Calculated properties

L12 Cu3Al | r²SCAN | root-mean-square Fermi velocity: 11.92 10⁵ m/s | plasma frequency along a: 9.27 eV | plasma frequency along b: 9.27 eV | plasma frequency along c: 9.27 eV
Zr4Os2N (Fd-3m) | r²SCAN | root-mean-square Fermi velocity: 2.36 10⁵ m/s | plasma frequency along a: 1.62 eV | plasma frequency along b: 1.62 eV | plasma frequency along c: 1.62 eV
CoGa4Al (I4/mcm) | r²SCAN | root-mean-square Fermi velocity: 3.62 10⁵ m/s | plasma frequency along a: 2.79 eV | plasma frequency along b: 2.79 eV | plasma frequency along c: 3.22 eV
Ag3GeS4 (I-42m) | r²SCAN | root-mean-square Fermi velocity: 1.99 10⁵ m/s | plasma frequency along a: 2.25 eV | plasma frequency along b: 2.25 eV | plasma frequency along c: 2.05 eV